First-principles data

According to DFT (PBEsol), the (100) surface plane of Cu$_{2}$MnSiS$_{4}$ (I$\bar{4}$2m, tetragonal) (5.3 Å film) has a highest spin magnetic moment among all atomic sites of 3.847 Bohr magnetons.

According to hybrid DFT (HSE06), TiTaVNbO$_{8}$ (Pmm2, orthorhombic) has a highest spin magnetic moment among all atomic sites of 1.780 Bohr magnetons.

At the DFT (PBEsol) level, Fe substituting for Ni (next to 1 La, 4 Ni, 3 Sn and 3 Y) in LaYNi4Sn2 (P-6m2) (1 in 16) (remark: doubtful) shows a highest spin magnetic moment among all atomic sites of 0.678 Bohr magnetons.

At the r2SCAN+rVV10 level, the (100) surface of K2CuVSe4 (Fddd) (5.5 Å film) shows a highest spin magnetic moment among all atomic sites of 1.955 Bohr magnetons.